Computed values

clean NiSi(010) surface (indexed in Pnma with b as the shortest axis), surface Ni atom (bonded to 5 Si, and to C of the adsorbate; 0.2 Å above the adsorbate-free surface's top heavy atom) beside reacted Mo(CO)6 (split into C5MoO5 (on Ni and Si) and CO (on Ni)), surface concentration Γ = 0.89 nm⁻² by RPBE ΔSCF on r²SCAN+rVV10 geometries (remark: its lab check passed, but had no case like this; the thin slab distorts; the surface is metastable, as it has a lower form; other products may be lower) → Ni 2p3/2 core-level shift with respect to the substrate line -0.22 eV